## bare monoclinic HfO2(-111), O atom (in C3H9OSi; bonded to Si, and to Hf of the surface) of reacted SiMe3(OH) (split into C3H9OSi (on Hf) and H (on O)), coverage 0.76 per nm²
PBEsol ΔSCF on r2SCAN+rVV10 geometries results
remark: its lab check passed, but had no case like this; other products may be lower
EB(O 1s) (adsorbate-free surface E_vac = 0, calibrated to one experimental line): 535.34 eV
O 1s BE shift from the substrate signal: -0.32 eV

## a-Al2O3 with F coverage of 7.2 nm⁻², surface O atom (bonded to O and 3 Al; 3.6 Å below the adsorbate-free surface's top heavy atom) beside reacted F2 (split into 2 × F (on Al)), θ = 0.90 nm⁻²
HSE06 ΔSCF on r2SCAN+rVV10 geometries results
remark: its lab check passed, but had no case like this; one small patch, and a learned potential made the glass; the surface is metastable, as it has a lower form; other products may be lower; less sure, as electrons probably drifted into a level that the hole pulls down
EB(O 1s) (adsorbate-free surface E_vac = 0, calibrated to one experimental line): 539.54 eV
O 1s BE shift from the substrate signal: 1.82 eV

## clean (0001) surface of hexagonal La2O3, surface O atom (bonded to 4 La; 1.0 Å below the adsorbate-free surface's top heavy atom) beside reacted SiH2Cl2 (split into ClH2Si (on La and O) and Cl (on La)), θ = 0.83 nm⁻²
PBEsol ΔSCF on r2SCAN+rVV10 geometries results
remark: its lab check passed, but had no case like this; other products may be lower; a little less sure, as it converged slowly
EB(O 1s) (adsorbate-free surface E_vac = 0, calibrated to one experimental line): 533.26 eV

## SiO2(101) (α-cristobalite, single SiOH: 4.9 nm⁻²), O atom (in C3H7O2V; bonded to C and V; accepting an H bond from O) of the adsorbed product of the step O-VO(OiPr)2* + H → O-VO(OiPr)* + iPrOH (earlier: VO(OiPr)3 binds at O-H and loses OiPr as iPrOH), θ = 0.61 nm⁻²
r2SCAN ΔSCF on r2SCAN+rVV10 geometries results
remark: its lab check passed, but had no case like this; the product may have lower forms
EB(O 1s) (adsorbate-free surface E_vac = 0, calibrated to one experimental line): 536.47 eV
O 1s BE shift from the substrate signal: -1.51 eV
ΔBE_initial(O 1s) vs. substrate peak: -0.68 eV
O 1s final-state shift vs. the substrate line: -0.83 eV

## Ti3AlC(001)/amorphous HfO2/Ti3AlC(001), O atom (bonded to 1 Ti at 2.04 Å, 2 Hf at 2.12 to 2.20 Å and 1 La at 2.51 Å; bonded to the added La; 2.1 Å into the amorphous HfO2 from the electrode's outer plane) at La on Hf's site (2.7 Å into the amorphous HfO2 from the electrode's outer plane) in a stack
PBEsol ΔSCF on r2SCAN geometries results
remark: atoms' shifts narrowly missed their lab check; one small model of the interface; the stack's own moments are left out; the oxide's binding energies are probably too high
O 1s XPS peak position in binding energy (EF = 0, calibrated to one measured peak): 531.38 eV

## hydroxylated bixbyite In2O3(111) substrate with 3.4 × 10¹⁴ bridging OH groups/cm², surface O atom (bonded to H and 3 In; 0.8 Å below the adsorbate-free surface's top heavy atom) beside reacted acetic acid (split into C2H3O2 (on In) and H (on O)), θ = 0.56 nm⁻²
HSE06 ΔSCF on r2SCAN+rVV10 geometries results
remark: other products may be lower
EB(O 1s) (adsorbate-free surface E_vac = 0, calibrated to one experimental line): 536.55 eV
O 1s BE shift from the substrate signal: 2.72 eV

## bare β-Ga2O3(010), O atom (in ClMoO2; bonded to Mo, and to Ga of the surface) of reacted MoO2Cl2 (split into ClMoO2 (on Ga and O) and Cl (on Ga)), coverage 0.73 per nm²
r2SCAN ΔSCF on r2SCAN+rVV10 geometries results
remark: its lab check passed, but had no case like this; the surface is metastable, as it has a lower form; other products may be lower
EB(O 1s) (adsorbate-free surface E_vac = 0, calibrated to one experimental line): 537.00 eV
O 1s BE shift from the substrate signal: 0.65 eV
ΔBE_initial(O 1s) vs. substrate peak: 1.05 eV
O 1s final-state shift vs. the substrate line: -0.40 eV

## (0001) face of wurtzite-structure ZnO after hydroxylation, carrying 5.6 OH bridges per nm², O atom (in C5H14NOSn; bonded to H and Sn, and to Zn of the surface; donating an H bond to O) of the adsorbed product of the step O-Sn(iPr)(NMe2)2* + H2O → O-Sn(iPr)(NMe2)(OH)* + HNMe2 (earlier: Sn(iPr)(NMe2)3 binds at O-H and loses NMe2 as HNMe2), θ = 0.92 nm⁻²
r2SCAN ΔSCF on r2SCAN+rVV10 geometries results
remark: its lab check passed, but had no case like this; the slab has an unscreened polarization field; the slab's own field lowers the top's lines by roughly 0.2 eV against the substrate's; the product may have lower forms
EB(O 1s) (adsorbate-free surface E_vac = 0, calibrated to one experimental line): 534.49 eV
O 1s BE shift from the substrate signal: 1.21 eV
ΔBE_initial(O 1s) vs. substrate peak: 0.35 eV